Simulation summary

Co4SbAs3S4 (space group R3, No. 146) was studied in DFT (PBEsol), where its cell volume per atom equals 14.4 Å³ per atom.